Calculations on Pt5Si2 (#15) with DFT-r2SCAN yield an average distance from the Pt site to the atoms in its nearest-neighbour shell of 2.598 Å.